DFT results

CsVBr3 [P63/mmc]; r²SCAN+U+rVV10; rms atomic displacement of cesium per Cartesian direction at 0 K: 0.052 angstrom; rms atomic displacement of vanadium per Cartesian direction at 0 K: 0.048 angstrom; rms atomic displacement of bromine per Cartesian direction at 0 K: 0.050 angstrom
FeCo4Al5 [P4/mmm]; r²SCAN; rms atomic displacement of iron per Cartesian direction at 0 K: 0.040 angstrom; rms atomic displacement of cobalt per Cartesian direction at 0 K: 0.037 angstrom; rms atomic displacement of aluminum per Cartesian direction at 0 K: 0.045 angstrom
La2Cu2O2SeS [P4mm]; r²SCAN; rms atomic displacement of lanthanum per Cartesian direction at 0 K: 0.033 angstrom; rms atomic displacement of copper per Cartesian direction at 0 K: 0.059 angstrom; rms atomic displacement of oxygen per Cartesian direction at 0 K: 0.056 angstrom; rms atomic displacement of selenium per Cartesian direction at 0 K: 0.043 angstrom; rms atomic displacement of sulfur per Cartesian direction at 0 K: 0.054 angstrom
Cs4Ni3F10 [Cmce]; r²SCAN+U; rms atomic displacement of cesium per Cartesian direction at 0 K: 0.046 angstrom; rms atomic displacement of nickel per Cartesian direction at 0 K: 0.043 angstrom; rms atomic displacement of fluorine per Cartesian direction at 0 K: 0.068 angstrom
CaRbSb [P4/nmm]; r²SCAN+rVV10; rms atomic displacement of rubidium per Cartesian direction at 0 K: 0.061 angstrom; rms atomic displacement of calcium per Cartesian direction at 0 K: 0.055 angstrom; rms atomic displacement of antimony per Cartesian direction at 0 K: 0.044 angstrom
calcium orthotellurate (Ca$_3$TeO$_6$) [R-3]; r²SCAN; rms atomic displacement of calcium per Cartesian direction at 0 K: 0.049 angstrom; rms atomic displacement of tellurium per Cartesian direction at 0 K: 0.028 angstrom; rms atomic displacement of oxygen per Cartesian direction at 0 K: 0.060 angstrom
Ba$_2$N$_2$Ni [I4/mmm]; r²SCAN; rms atomic displacement of barium per Cartesian direction at 0 K: 0.039 angstrom; rms atomic displacement of nickel per Cartesian direction at 0 K: 0.045 angstrom; rms atomic displacement of nitrogen per Cartesian direction at 0 K: 0.069 angstrom
CaMn$_3$O$_{13}$P$_3$ [P2$_1$/m]; r²SCAN+U; rms atomic displacement of calcium per Cartesian direction at 0 K: 0.053 angstrom; rms atomic displacement of manganese per Cartesian direction at 0 K: 0.041 angstrom; rms atomic displacement of phosphorus per Cartesian direction at 0 K: 0.041 angstrom; rms atomic displacement of oxygen per Cartesian direction at 0 K: 0.060 angstrom
ramsdellite titanium dioxide; r²SCAN; rms atomic displacement of titanium per Cartesian direction at 0 K: 0.042 angstrom; rms atomic displacement of oxygen per Cartesian direction at 0 K: 0.054 angstrom
IrO$_4$Ru [I4$_1$md]; r²SCAN; rms atomic displacement of ruthenium per Cartesian direction at 0 K: 0.027 angstrom; rms atomic displacement of iridium per Cartesian direction at 0 K: 0.023 angstrom; rms atomic displacement of oxygen per Cartesian direction at 0 K: 0.048 angstrom
IrSe2F [R3m]; r²SCAN+rVV10; rms atomic displacement of iridium per Cartesian direction at 0 K: 0.030 angstrom; rms atomic displacement of selenium per Cartesian direction at 0 K: 0.038 angstrom; rms atomic displacement of fluorine per Cartesian direction at 0 K: 0.082 angstrom
GeOS$_2$Sr [P2$_1$2$_1$2$_1$]; r²SCAN; rms atomic displacement of strontium per Cartesian direction at 0 K: 0.048 angstrom; rms atomic displacement of germanium per Cartesian direction at 0 K: 0.040 angstrom; rms atomic displacement of oxygen per Cartesian direction at 0 K: 0.060 angstrom; rms atomic displacement of sulfur per Cartesian direction at 0 K: 0.059 angstrom
B$_6$C [R-3m]; r²SCAN; rms atomic displacement of boron per Cartesian direction at 0 K: 0.051 angstrom; rms atomic displacement of carbon per Cartesian direction at 0 K: 0.048 angstrom
magnesium chromate (MgCrO$_4$) [C2/m]; r²SCAN; rms atomic displacement of magnesium per Cartesian direction at 0 K: 0.052 angstrom; rms atomic displacement of chromium per Cartesian direction at 0 K: 0.039 angstrom; rms atomic displacement of oxygen per Cartesian direction at 0 K: 0.066 angstrom
LuO$_6$RuSr$_2$ [P2$_1$/c]; r²SCAN; rms atomic displacement of strontium per Cartesian direction at 0 K: 0.042 angstrom; rms atomic displacement of lutetium per Cartesian direction at 0 K: 0.028 angstrom; rms atomic displacement of ruthenium per Cartesian direction at 0 K: 0.029 angstrom; rms atomic displacement of oxygen per Cartesian direction at 0 K: 0.059 angstrom
calcium pyroborate (Ca$_2$B$_2$O$_5$) [P2$_1$/c]; r²SCAN; rms atomic displacement of calcium per Cartesian direction at 0 K: 0.047 angstrom; rms atomic displacement of boron per Cartesian direction at 0 K: 0.054 angstrom; rms atomic displacement of oxygen per Cartesian direction at 0 K: 0.060 angstrom
H$_{12}$K$_2$N$_6$Zr [R-3c]; r²SCAN; rms atomic displacement of potassium per Cartesian direction at 0 K: 0.075 angstrom; rms atomic displacement of zirconium per Cartesian direction at 0 K: 0.042 angstrom; rms atomic displacement of nitrogen per Cartesian direction at 0 K: 0.080 angstrom; rms atomic displacement of hydrogen per Cartesian direction at 0 K: 0.149 angstrom
Bi$_2$CaTe$_4$ [R-3m]; r²SCAN+rVV10; rms atomic displacement of calcium per Cartesian direction at 0 K: 0.054 angstrom; rms atomic displacement of bismuth per Cartesian direction at 0 K: 0.038 angstrom; rms atomic displacement of tellurium per Cartesian direction at 0 K: 0.041 angstrom
Ta4AlC3 [P63/mmc]; r²SCAN; rms atomic displacement of tantalum per Cartesian direction at 0 K: 0.026 angstrom; rms atomic displacement of aluminum per Cartesian direction at 0 K: 0.053 angstrom; rms atomic displacement of carbon per Cartesian direction at 0 K: 0.049 angstrom
O$_6$Sb$_2$W [P2$_1$]; r²SCAN; rms atomic displacement of tungsten per Cartesian direction at 0 K: 0.028 angstrom; rms atomic displacement of antimony per Cartesian direction at 0 K: 0.037 angstrom; rms atomic displacement of oxygen per Cartesian direction at 0 K: 0.059 angstrom
elpasolite-type AgCs$_2$F$_6$K; r²SCAN; rms atomic displacement of cesium per Cartesian direction at 0 K: 0.050 angstrom; rms atomic displacement of potassium per Cartesian direction at 0 K: 0.054 angstrom; rms atomic displacement of silver per Cartesian direction at 0 K: 0.037 angstrom; rms atomic displacement of fluorine per Cartesian direction at 0 K: 0.081 angstrom
Sc2Co21B6 [Fm-3m]; r²SCAN; rms atomic displacement of scandium per Cartesian direction at 0 K: 0.042 angstrom; rms atomic displacement of cobalt per Cartesian direction at 0 K: 0.039 angstrom; rms atomic displacement of boron per Cartesian direction at 0 K: 0.060 angstrom
Ag$_2$BeSe$_4$Sn [I-4]; r²SCAN+rVV10; rms atomic displacement of silver per Cartesian direction at 0 K: 0.055 angstrom; rms atomic displacement of beryllium per Cartesian direction at 0 K: 0.072 angstrom; rms atomic displacement of tin per Cartesian direction at 0 K: 0.040 angstrom; rms atomic displacement of selenium per Cartesian direction at 0 K: 0.046 angstrom
monoclinic perovskite lanthanum vanadite; r²SCAN+U; rms atomic displacement of lanthanum per Cartesian direction at 0 K: 0.034 angstrom; rms atomic displacement of vanadium per Cartesian direction at 0 K: 0.036 angstrom; rms atomic displacement of oxygen per Cartesian direction at 0 K: 0.058 angstrom